DFT results

Task: estimate the DFT-LDA result for Mg4ZnSe2Te3 [#119].
Answer: hole mass (harmonic mean over directions) 0.424 m_e

Task: estimate the DFT (PBEsol) result for AgScSe2 [I-42d].
Answer: hole mass (harmonic mean over directions) 1.143 m_e, shear modulus (Hill average) 6.66 GPa, Young's modulus (Hill average) 19.22 GPa, elastic constant C11 60.16 GPa and elastic constant C12 49.62 GPa

Task: estimate the DFT (r2SCAN) result for Zn3CdS2Te2 [#6].
Answer: hole mass (harmonic mean over directions) 0.263 m_e

Q: What does DFT (PBEsol) give for NaGe2H3O5 [#1] (remark: doubtful)?
A: The hole mass (harmonic mean over directions) is 2.332 m_e.

Task: estimate the r2SCAN+D3(BJ) result for Ga2Al2ScN5 [#160].
Answer: hole mass (harmonic mean over directions) 0.740 m_e

Task: estimate the TASK result for Zn3WN4 [I-42m] (remark: doubtful).
Answer: hole mass (harmonic mean over directions) 0.859 m_e

Task: estimate the DFT (PBEsol) result for PbSiS2Se2 [C2] (remark: doubtful: the gap is so narrow that the bands may be inverted).
Answer: hole mass (harmonic mean over directions) 0.382 m_e

Task: estimate the DFT (PBEsol) result for Zn2Cd2STe3 [#38] (remark: doubtful: the gap is so narrow that the bands may be inverted).
Answer: hole mass (harmonic mean over directions) 0.147 m_e

Task: estimate the DFT (r2SCAN) result for Sc2Se2Te [#71].
Answer: hole mass (harmonic mean over directions) 0.256 m_e

Task: estimate the optB88-vdW result for Sr3STe2 [P-3m1].
Answer: hole mass (harmonic mean over directions) 0.403 m_e

Q: What does r2SCAN+D4 give for As4O2Se3S [P1]?
A: The hole mass (harmonic mean over directions) is 0.317 m_e.

Task: estimate the r2SCAN+rVV10 result for Al2In2Te3S3 [#8].
Answer: hole mass (harmonic mean over directions) 0.469 m_e